Calculated properties

## Al1 Co2 Ni1 Pt2(110) slab (P4mm), 7.6 Å thick film
PET-OMat-S (machine-learned potential) results
surface energy γ: 2.0 J/m²

## B-V2O5 (C2/c), Pb substituting for V, 1 in 8
r²SCAN results
energy of substitution: 7.6 eV

## Mo1 N2 Zn1(11-20) slab (P6_3/mmc), 4.3 Å thick film
SG4 results
remark: doubtful: the gap is so narrow that the bands may be crossed or inverted
computed minimum direct band gap: 0.321 eV

## Zn3SSeTe (Imm2)
GGA-PBEsol results
lowest optical-branch frequency at the BZ center (negative for an imaginary mode): 55.27 cm^-1

## Pb1 S1 Sn1 Te1 (P-1), neutral hydrogen interstitial defect, 32-atom supercell, referenced to the pure elements
HSE06 results
remark: doubtful: it includes the strain energy of another functional's geometry
formation energy E_f: 1.2 eV

## orthorhombic RuB2(110) slab, 7.3 Å thick film
BLYP results
density of electronic states g(E) within roughly 0.2 eV on either side of the Fermi level: 0.366 states/eV per atom

## Au1 Cl6 Cu1 Rb2 (I4/mmm)
r²SCAN results
optical absorption threshold at 10 per micron: 0.442 eV
refractive index n (λ = 589 nm): 1.065
refractive index n (λ = 193 nm): 1.687
Im(ñ) at 193 nm: 0.195

## Pd2InGa (P4/mmm), (110) surface, 10.9 Å film
r²SCAN results
electron work function: 4.6 eV

## Hf1 P2 Y1 (R-3m)
WC results
computed band-gap energy: 0.0 eV

## Al2 Pt1 Ru1 (P4/mmm)
optB88-vdW results
density of electronic states g(E) within roughly 0.4 eV on either side of the Fermi level: 0.203 states/eV per atom

## Nb5Al (Cmmm), (010) surface, 13.6 Å film
HSE06 results
computed band-gap energy: 0.0 eV

## Al1 Ga1 Hg1 Te4 (I-4)
mBEEF results
computed width of the largest electronic gap close to EF: 1.449 eV
computed energy separation between the highest filled and lowest empty states: 1.449 eV